Computed values

With harmonic transition-state theory on rev-vdW-DF2, we obtain for SiH<sub>4</sub>* → SiH<sub>3</sub>* + H* on F-precovered, Si-terminated tetragonal MoSi<sub>2</sub>(112) (14.5 F/nm²) (1.24 nm² cell) (remark: this method missed its lab check on clean surfaces' barriers; the layer has a lower arrangement that the search missed; the barrier may be too high, as the path starts above the reactants' lowest state; the saddle has no imaginary mode on a rigid slab; the surface itself rearranges; the layer rearranges into a higher form than its reference, and a lower one may exist; may include a further rebuilding of the surface) a log10 of the probability of reaction per impinging gas molecule at 300 °C, provided the layer does not block it of -11.7.
Calculations on O-deficient site (V_O) with 2 H added, close to the a-Al<sub>2</sub>O<sub>3</sub>/a-InGaZnO<sub>4</sub> interface (1.2 Å into the amorphous Al2O3 from interface 1) with HSE06 hybrid DFT (remark: one site in one model; the passivant doesn't stay bonded at the defect; its depth differs with its charge) yield a total spin magnetization in charge state +2 of 0.00 μ_B.